c-diindium trioxide, silver on the indium site (Ag_In), charge +1, spin 1/2, on the In site with 6 O at a mean 2.18 Å, about Ci symmetry, nucleus: In with 6 O at 2.13 to 2.22 Å, 3.87 Å from the atom with the most spin, mean of 2 alike
functional: PBEsol on HSE06 geometries
remark: the isotropic part lacks core polarization
A_iso(¹¹⁵In): -30.9 MHz
anisotropic ¹¹⁵In hyperfine interaction constant b (A∥ = a + 2b): 2.67 MHz